Calculated properties

the orthorhombic YAsTe (101) surface (Pnma) was studied in band alignment in G0W0 (on r²SCAN's bands), where its ionisation energy by G0W0 equals 4.70 eV and its electron affinity by G0W0 at the most stable face equals 4.13 eV. Within r²SCAN, the (103) surface of Y2AlH2 (I4/mmm) is found to have a surface energy of 1.2 J/m2. hexagonal trimanganese silicide (P6_3/mmc) was studied in r²SCAN, where its net moment equals 0.6 μB/atom. the tetragonal Ti4Ni4Si7 (100) surface (I4/mmm) (no spin) was studied in r²SCAN, where its work function equals 4.9 eV. Within r²SCAN, RbLiS2O7 (P-1) is found to have a net moment of 0.0 μB/atom. Within r²SCAN, CoGa7Al24N32 (Cm) is found to have a shear modulus of 124 GPa and a Young's modulus of 311 GPa. Within r²SCAN, Mg3Rh3Sb (R-3m) is found to have a volume of 17 Å³/atom. orthorhombic Ca3PdP2 (Pnma) was studied in r²SCAN, where its energy of formation equals -1.2 eV/atom. Within derived from HSE06, and from the study of doping limits (r²SCAN+rVV10, against HSE06's band edges), orthorhombic Cu3TaTe2Se2 (Cmm2) is found to have a span between the two doping limits of 1.78 eV. the tetragonal MnCoAl2 (102) surface (P4/mmm) was studied in r²SCAN, where its adsorption energy of whole N2 in r2SCAN equals -0.29 eV. Within r²SCAN, rhombohedral Ti15MoS32 (R-3m) is found to have a shear modulus of 33 GPa and a Young's modulus of 81 GPa. Within HSEsol, cubic Sr24Hf3ReO32 (Pm-3m) is found to have an energy of formation of -3.0 eV/atom. Within r²SCAN+rVV10, trigonal Hg2CdSe2S (P3m1) is found to have a shear modulus of 13 GPa and a Young's modulus of 37 GPa. Within r²SCAN, Cs2Au3Sn2 (R-3m) is found to have a net moment of 0.0 μB/atom. rhombohedral Ca2Ni16Ga (R3m) was studied in r²SCAN, where its theoretical band gap equals 0.0 eV. Within HSE06, tetragonal Cu2BeGeTe4 (I-42m) is found to have a theoretical least direct gap of 0.36 eV and a theoretical band gap with spin-orbit coupling of 0.00 eV. Within r²SCAN+rVV10, BaCu2Zn3 (P6/mmm) is found to have an energy of formation of -0.1 eV/atom. Within r²SCAN+rVV10, monoclinic Ag2CdSnSe2S2 (Pc) is found to have a shear modulus of 12 GPa and a Young's modulus of 33 GPa. Within HSE06, orthorhombic silver tetrathioarsenate (Pmn2_1) is found to have a theoretical band gap of 1.7 eV. Within r²SCAN, magnesium titanium trioxide perovskite (Pnma) is found to have a net moment of 0.0 μB/atom. GdHg5 (P-62m) was studied in r²SCAN, where its net moment equals 0.0 μB/atom. Within r²SCAN, hexagonal Sc2Tc3Fe (P6_3/mmc) is found to have a largest atomic moment of 2.69 μB, a magnetisation of 0.00 T, a size of the spin polarisation at Fermi level of 0.00 % and a lead of parallel spins over the best other order of -19 meV per magnetic atom. Within r²SCAN, Y3O4Br (Cmcm) is found to have a volume of 17 Å³/atom. The (211) surface of CaS (F-43m) was studied in r²SCAN, where its surface energy equals 0.7 J/m2. Within r²SCAN, the tetragonal Ti4NbN4 (001) surface (I4/m) (remark: on (001), N next to Ti, H to Nb and Ti) is found to have an energy of NH3's fragments side by side in r2SCAN of -1.11 eV. Within r²SCAN, trigonal Zr2Be2In (P-3m1) is found to have a volume of 18 Å³/atom. Cu2HgGeSeS3 (Cm) was studied in r²SCANh, where its net moment equals 0.0 μB/atom. Within HSE06, rhombohedral barium metatitanate is found to have an energy of formation of -3.2 eV/atom. In experiments on BaTiO3 (P4mm), the formation enthalpy is -1659.8 kJ/mol, or -3.4405 eV/atom (298 K). Within r²SCAN, the (0001) surface of Fe8Al (R-3) is found to have a surface energy of 2.7 J/m2. trigonal Sn2Sb2Te5 (P-3m1) was studied in the study of doping limits (r²SCAN+rVV10, against HSE06's band edges), where its n-type doping limit below the conduction-band bottom equals 0.50 eV, its p-type doping limit above the valence-band top equals -0.27 eV and its lower doping limit equals -0.27 eV. rhombohedral aluminium arsenite (R-3) was studied in G0W0@r²SCAN, where its theoretical band gap by G0W0 equals 6.49 eV. Within HSE06, monoclinic Na2ZnNb(PO4)3 (Cc) is found to have a net moment of 0.0 μB/atom.